Task: estimate the r2SCAN result for Zn₃MnVN₄ in P4̄3m.
Answer: cell volume per atom 12.7 Å³ per atom

Task: estimate the HSE06 result for Ga₃Te₄I in C2.
Answer: calculated E_g^dir 1.98 eV

Task: estimate the r²SCAN+rVV10 result for Y₂IrSe₅ in Pbam.
Answer: volumetric mass density 7.30 g cm⁻³, formation energy ΔE_cp relative to the most competing phases 103 meV per atom, atomization energy per atom 5.15 eV per atom and electronic density of states at the Fermi level N(E_F) 0.29 per eV per atom

Task: estimate the HSE06 result for CaRu₂O₅ in Pnma.
Answer: cell volume per atom 10.7 Å³ per atom

Task: estimate the r2SCAN result for Lu₃Co₂Si₃ in Cmcm.
Answer: total magnetic moment per atom 0.00 μB per atom

Q: What does r2SCAN give for the (011̄2) surface of Li₂Fe₂Os₂O₉ in P3̄c1?
A: The surface energy σ is 1.26 J/m².

Q: What does r2SCAN give for BaCaTc2O6 in R3?
A: The volumetric mass density is 6.23 g cm⁻³, the formation energy ΔE_cp relative to the most competing phases is 58 meV per atom and the atomization energy per atom is 5.74 eV per atom.

Q: What does r2SCAN give for the (101̄) surface of Li₂Hf₂IrPtAlSn in Cc (remark: may be polar)?
A: The surface energy σ is 1.69 J/m².

Q: What does r2SCAN give for Mg3CrRu2 in I-4m2?
A: The bulk modulus B is 83 GPa.

Q: What does r²SCAN+rVV10 give for phosphorus(V) sulfide in Cc?
A: The ΔE_f is -0.18 eV per atom.
Experiment gives P4S10 (P-1) a formation enthalpy of -308.9 kJ/mol (298 K).

Task: estimate the r²SCAN+rVV10 result for Sc₂RuCd in Pm3̄m.
Answer: volumetric mass density 6.76 g cm⁻³, atomization energy per atom 4.61 eV per atom and electronic density of states at the Fermi level N(E_F) 0.514 per eV per atom

Q: What does r2SCAN give for the (210) surface of FeB-type titanium monosilicide in Pnma?
A: The work function φ is 4.43 eV.

Task: estimate the PBEsol result for Mn₂Al₂C₃ in R3̄m.
Answer: total magnetic moment per atom 0.00 μB per atom

Q: What does ab initio molecular dynamics (r²SCAN, at a learned potential's melting point) give for NaIn₃ in Pnma (temperature: melting, phases: both) (remark: with its light atoms made heavier)?
A: The liquid-phase diffusion constant ⟨D⟩ averaged over all atoms at the computed melting point, from DFT-MD is 0.5 10⁻⁵ cm²/s.

Task: estimate the r²SCAN+U result for IrVO₃ in Pm.
Answer: cell volume per atom 10.7 Å³ per atom

Q: What does r²SCAN+rVV10 give for Mn₂Te₂Se in C2/m?
A: The total magnetic moment per atom is 0.00 μB per atom.

Task: estimate the r2SCAN result for ReIrB₂ in P6̄m2 (without spin polarization).
Answer: bulk modulus B 349 GPa

Task: estimate the r2SCAN result for the (112̄) surface of Sn₂Ge in C2/m.
Answer: surface energy σ 0.72 J/m²

Q: What does r2SCAN give for ZrTiMn2Ge2 in Amm2?
A: The ΔE_f is -0.63 eV per atom.

Task: estimate the r2SCAN result for the (02-21) surface of TaMn2Fe6 in R-3.
Answer: surface energy σ 2.45 J/m²

Q: What does r²SCAN+rVV10 give for zinc aluminum telluride in I4̄?
A: The volumetric mass density is 4.91 g cm⁻³, the formation energy ΔE_cp relative to the most competing phases is -24 meV per atom and the atomization energy per atom is 3.29 eV per atom.
Experiment gives it a density of 4.95 g/cm³ (defect chalcopyrite, structure uncertain).

Task: estimate the r2SCAN result for the (001) surface of BiAuO₂ in P2₁/m.
Answer: valence band maximum below the vacuum level 4.94 eV

Q: What does r2SCAN give for Mg₃VO₄ in Cmmm?
A: The volumetric mass density is 4.13 g cm⁻³, the formation energy ΔE_cp relative to the most competing phases is 14 meV per atom and the atomization energy per atom is 5.43 eV per atom.

Task: estimate the PBEsol result for V₅Mn₄C₂ in I4/mmm.
Answer: cell volume per atom 10.5 Å³ per atom

Task: estimate the r²SCAN+U result for K₂Mn(CO₃)₂(O₂) in P1̄.
Answer: volumetric mass density 2.68 g cm⁻³

Task: estimate the r²SCAN+U result for the (001) surface of Mn2IF3 in C2 (remark: perhaps lowered by a distortion).
Answer: surface energy σ 0.17 J/m²

Task: estimate the r2SCAN result for Au2RuO3 in P-31m.
Answer: ΔE_f -0.49 eV per atom

Task: estimate the r2SCAN result for Y₄O₅ in P3̄m1 (remark: the magnetic order is undecided).
Answer: total magnetic moment per atom 0.04 μB per atom

Q: What does r²SCAN+U give for CaMnO(SeO₃) in P1̄?
A: The largest local moment is 4.08 μ_B, the saturation magnetization is 0.00 T and the E(lowest non-FM order) − E(FM) is -83 meV per magnetic atom.

Q: What does r2SCAN give for Sr₂Ga₂SiO₇ in P2₁?
A: The ΔE_f is -2.83 eV per atom.

Task: estimate the r²SCAN+rVV10 result for Cu₄PSe₈ in P2/c (without spin polarization).
Answer: cell volume per atom 22.2 Å³ per atom

Q: What does r²SCAN+D4 give for Ge₂Sb₄Se₃ in P3̄m1?
A: The bulk modulus B is 31 GPa.